{"formula": "amorphous Ga-Zn-O with Ga:Zn = 1:5", "case": "O atom (neighbours Zn at 1.82 Å (which has 3 O), Zn at 1.94 Å (4 O), Zn at 1.94 Å (4 O); 3.07 Å from the defect) at an O vacancy holding one H (charge 0; as H on metal; the missing O was bonded to 1 Ga and 3 Zn; nearest metals Ga at 1.7 Å, Zn at 2.1 Å, Zn at 2.1 Å, Zn at 2.5 Å and Ga at 3.2 Å)", "xc": "HSE06 on r2SCAN geometries", "remark": "not checked against measurements; a learned potential made the glass; this form is never the stable one in HSE06", "one-third of the trace of the ¹⁷O hyperfine tensor [MHz]": -32.5, "smallest-magnitude principal value of the ¹⁷O hyperfine tensor [MHz]": -23.4, "¹⁷O hyperfine coupling Ayy (intermediate-magnitude principal value) [MHz]": -23.5, "principal ¹⁷O hyperfine coupling constant of largest magnitude [MHz]": -50.5}
{"formula": "a-In–Ga–Zn–O with cation ratio In:Ga:Zn = 3:1:2", "case": "O atom (neighbours Zn at 1.83 Å (which has 3 O), In at 2.07 Å (6 O), In at 2.08 Å (5 O); 2.52 Å from the defect) at an O vacancy holding two H (charge +1; as two H on metals; the missing O was bonded to 2 In, 1 Ga and 1 Zn; nearest metals In at 2.1 Å, In at 2.1 Å, Ga at 2.3 Å, Zn at 2.8 Å and Ga at 3.3 Å)", "xc": "r2SCAN", "remark": "a learned potential made the glass; this form is never the stable one in HSE06", "one-third of the trace of the ¹⁷O hyperfine tensor [MHz]": -20.8, "smallest-magnitude principal value of the ¹⁷O hyperfine tensor [MHz]": 2.8, "¹⁷O hyperfine coupling Ayy (intermediate-magnitude principal value) [MHz]": 2.9, "principal ¹⁷O hyperfine coupling constant of largest magnitude [MHz]": -68.2}